Cu₂HgSiSe₂Te₂ (Fmm2) by PET-OMAD-S (machine-learned potential) → shear modulus (Hill average) 20.44 GPa, Young's modulus (Hill average) 54.92 GPa, Poisson's ratio (Hill average) 0.343, longitudinal speed of sound in a polycrystal 3.643 km/s, transverse speed of sound in a polycrystal 1.779 km/s, elastic Debye temperature 204.3 K